First-principles data

fcc Cu(100) with a NaCl-type GdSb(100) overlayer, lattice match 3 / r2SCAN+rVV10 / work of separation 1.90 J/m² / shortest distance across 2.55 Å / contact potential -0.516 eV
cubic BaZrO3(100) with a cubic SrS(100) overlayer / r2SCAN+rVV10 / work of separation 1.75 J/m² / shortest distance across 2.60 Å / interface dipole 0.453 eV
P6/mmm ThNi2(10-10) on I4/m Nb5Te4(110), fit 3 / r2SCAN+rVV10 / work of separation 2.08 J/m² / shortest distance across 2.39 Å / contact potential 0.737 eV
tetragonal Ba2ZnN2(001) with a cubic PtP2(100) overlayer / r2SCAN+rVV10 / work of separation 1.35 J/m² / shortest distance across 1.68 Å / interface dipole 4.43 eV